Relaxed structures from a DFT study of the aqueous cleavage of the Ge-O bond of Ge(OH)3-OSiH3 (a cluster model of SiGe's oxide) by H3PO4; 2 further explicit waters

They can include metastable forms and fragments. Learned potentials proposed many of the starting structures.

The reactants' complex (1 Ge, 13 H, 10 O, 1 P and 1 Si atoms, singlet), relaxed in B3LYP-D4 in a continuum of water:
26
pbc="F F F"
O 1.456 -0.079 0.963
Ge -0.167 0.573 1.289
O -1.24 -0.129 0.073
O -0.011 2.34 1.202
O -0.767 0.093 2.864
Si -1.76 -1.068 3.513
O 0.019 0.61 -2.301
P 1.263 -0.272 -2.724
O 0.695 -1.731 -2.77
O 2.316 -0.16 -1.553
O 1.89 0.099 -4.009
O -0.439 -2.692 -0.648
O 0.412 3.008 -1.479
H 2.154 0.302 1.524
H -0.952 0.129 -0.834
H -0.774 2.812 1.579
H -3.16 -0.836 3.085
H -1.649 -0.946 4.984
H -1.325 -2.415 3.074
H 0.222 1.581 -2.032
H 0.25 -2.109 -1.933
H 1.964 -0.162 -0.616
H -0.857 -1.891 -0.259
H -1.173 -3.287 -0.869
H 1.317 3.327 -1.618
H 0.316 2.903 -0.505

The products' complex (1 Ge, 13 H, 10 O, 1 P and 1 Si atoms, singlet), relaxed in B3LYP-D4 in a continuum of water:
26
pbc="F F F"
O 0.339 2.771 1.008
Ge 0.069 1.558 -0.244
O -1.62 1.549 -0.706
O 1.134 1.729 -1.651
O -2.891 0.172 1.246
Si -3.261 0.828 2.726
O -0.214 -1.744 -1.241
P 0.076 -1.513 0.285
O 1.296 -2.386 0.719
O 0.586 -0.027 0.431
O -1.126 -1.815 1.1
O 1.728 -0.748 -2.691
O 3.32 -2.048 -0.84
H 1.272 2.849 1.27
H -2.178 1.101 -0.015
H 1.007 2.555 -2.146
H -4.097 2.018 2.452
H -2.029 1.23 3.45
H -4.013 -0.143 3.559
H 0.505 -1.421 -1.875
H -2.277 -0.616 1.221
H 1.593 0.21 -2.502
H 1.75 -0.845 -3.656
H 2.901 -1.544 -1.577
H 3.991 -1.455 -0.467
H 2.139 -2.266 0.145

An intermediate (1 Ge, 13 H, 10 O, 1 P and 1 Si atoms, singlet), relaxed in B3LYP-D4 in a continuum of water:
26
pbc="F F F"
O 1.954 1.541 -0.937
Ge 1.431 0.413 0.327
O 1.832 -1.326 0.212
O 3.372 0.798 1.095
O 0.911 0.996 1.919
Si -0.603 1.335 2.5
O -0.326 0.116 -0.262
P -1.045 0.356 -1.622
O -1.358 -1.07 -2.213
O -2.452 0.976 -1.32
O -0.269 1.244 -2.534
O -3.89 -0.259 0.47
O 0.636 -2.691 -1.855
H 1.252 1.585 -1.632
H -3.328 -0.48 1.232
H 3.587 0.361 1.938
H -1.276 2.367 1.677
H -0.399 1.852 3.874
H -1.452 0.12 2.556
H 1.24 -2.707 -2.614
H -3.015 0.479 -0.639
H 2.754 -1.525 0.442
H -4.219 -1.115 0.15
H 4.111 0.609 0.491
H -0.586 -1.73 -2.124
H 1.139 -2.244 -1.131

An intermediate (1 Ge, 13 H, 10 O, 1 P and 1 Si atoms, singlet), relaxed in B3LYP-D4 in a continuum of water:
26
pbc="F F F"
O 1.775 -1.861 -0.472
Ge 0.243 -0.888 -0.806
O -0.709 -1.693 0.485
O 0.002 -1.234 -2.532
O -1.386 0.349 -1.073
Si -2.25 0.698 -2.481
O 1.127 1.261 2
P 2.048 1.122 0.724
O 3.014 -0.1 0.985
O 1.115 0.68 -0.462
O 2.75 2.389 0.447
O 0.249 -0.954 2.953
O -1.564 1.801 1.024
H 1.588 -2.762 -0.166
H -1.64 -1.418 0.471
H 0.684 -1.84 -2.866
H -1.352 1.274 -3.503
H -2.89 -0.54 -2.966
H -3.27 1.692 -2.075
H 0.818 0.377 2.423
H 2.688 -0.93 0.51
H -0.674 1.761 1.433
H -0.108 -1.348 2.121
H 0.958 -1.55 3.239
H -1.497 0.971 -0.258
H -1.719 2.741 0.84

An intermediate (1 Ge, 13 H, 10 O, 1 P and 1 Si atoms, singlet), relaxed in B3LYP-D4 in a continuum of water:
26
pbc="F F F"
O -2.009 -0.934 -0.295
Ge -0.336 -0.958 0.336
O 1.059 -0.838 -0.817
O -0.011 -0.677 2.088
O -0.259 -2.787 0.468
Si -1.202 -4.007 -0.08
O 1.873 1.584 -0.734
P 0.591 2.187 -0.06
O 0.02 3.308 -0.967
O 0.995 2.952 1.225
O -0.405 1.074 0.194
O 1.392 1.362 3.146
O -0.804 2.58 -3.281
H -2.298 -0.024 -0.466
H 1.521 -1.689 -0.898
H 0.075 -1.534 2.539
H -1.43 -3.917 -1.547
H -0.505 -5.286 0.21
H -2.527 -4.031 0.594
H 1.763 0.584 -0.862
H -0.302 3.009 -1.895
H 1.205 2.336 2.042
H 0.918 0.558 2.803
H 2.325 1.105 3.222
H -0.113 2.097 -3.765
H -1.537 1.947 -3.198
